Computed values

amorphous In-Ga-O with In:Ga = 1:5, hydroxyl's O at interstitial H (charge +1); HSE06 on r2SCAN geometries (remark: such values missed their lab check; a learned potential made the glass; some sites include a lasting rearrangement of the glass); average magnitude of C_Q = e²qQ/h for ¹⁷O across 32 sites: 6.06 MHz; minimum magnitude of the ¹⁷O quadrupolar coupling constant C_Q over 32 sites: 3.21 MHz; 32-site maximum of the magnitude of C_Q = eQV_zz/h for O-17: 8.31 MHz; standard deviation (1σ) of the magnitude of the ¹⁷O quadrupolar coupling constant C_Q over 32 sites: 1.17 MHz; ⟨abs(C_Q)⟩ of ¹⁷O over 14 sites bonded to 2 Ga: 6.77 MHz; average absolute ¹⁷O quadrupole coupling constant C_Q for the 5 sites where O is bonded to 2 In and 1 Ga: 5.62 MHz
a-InGaZnO₄ model prepared by cooling at 3 K/ps, O atom (of those within 4 Å) whose 1s level changes most at interstitial H (charge -1); LAK on r2SCAN geometries (remark: such values missed their lab check; a learned potential made the glass; most sites include a lasting rearrangement of the glass; most sites probably have a lower form); average magnitude of C_Q = e²qQ/h for ¹⁷O across 31 sites: 3.61 MHz; minimum magnitude of the ¹⁷O quadrupolar coupling constant C_Q over 31 sites: 1.86 MHz; 31-site maximum of the magnitude of C_Q = eQV_zz/h for O-17: 5.55 MHz; standard deviation (1σ) of the magnitude of the ¹⁷O quadrupolar coupling constant C_Q over 31 sites: 1.05 MHz